First-principles data

Crystal	Case	Functional	Remark	Result
gaseous WO2Me	name: methyldioxotungsten	B2GP-PLYP-D3(BJ)//ωB97X-D3(BJ)	not checked against measurements	vertical ionization energy 8.88 eV; IE_ad 8.39 eV; E(neutral) − E(anion) with both at the neutral equilibrium geometry 1.63 eV; adiabatic electron affinity EA_ad 1.86 eV; vertical photodetachment energy of the anion 2.12 eV
gaseous BH3(OH2)	name: aquatrihydridoboron	ωB97M-V//ωB97X-D3(BJ)	not checked against measurements	vertical ionization energy 11.13 eV; IE_ad 9.45 eV
gaseous InFBr	name: bromofluoroindium	r²SCAN-D4//ωB97X-D3(BJ)	not checked against measurements	vertical ionization energy 9.34 eV; IE_ad 8.43 eV; E(neutral) − E(anion) with both at the neutral equilibrium geometry 2.60 eV; adiabatic electron affinity EA_ad 3.13 eV; vertical photodetachment energy of the anion 3.44 eV
gaseous n-C4H10	name: butane	r²SCAN-D4//ωB97X-D3(BJ)	this method's mean absolute error is over its lab check's limit	vertical ionization energy 10.81 eV
gaseous NbH4	name: niobium tetrahydride	CCSD(T)//ωB97X-D3(BJ)	not checked against measurements	vertical ionization energy 8.30 eV; adiabatic ionization potential with rearrangement of the cation 7.77 eV; E(neutral) − E(anion) with both at the neutral equilibrium geometry 1.50 eV; adiabatic electron affinity EA_ad 1.73 eV; vertical photodetachment energy of the anion 1.82 eV
gaseous Mo(MeCp)	name: (methylcyclopentadienyl)molybdenum	r²SCAN-D4//ωB97X-D3(BJ)	-	vertical ionization energy 6.06 eV; IE_ad 5.72 eV
gaseous OAc	name: the neutral radical of the acetato ligand	ωB97M-V//ωB97X-D3(BJ)	not checked against measurements	vertical ionization energy 11.15 eV; adiabatic ionization potential with rearrangement of the cation 7.61 eV; E(neutral) − E(anion) with both at the neutral equilibrium geometry 2.57 eV; vertical photodetachment energy of the anion 3.63 eV
gaseous SeCl	name: selenium monochloride	r²SCAN-D4//ωB97X-D3(BJ)	not checked against measurements	vertical ionization energy 9.31 eV; IE_ad 9.24 eV; E(neutral) − E(anion) with both at the neutral equilibrium geometry 2.20 eV; vertical photodetachment energy of the anion 2.42 eV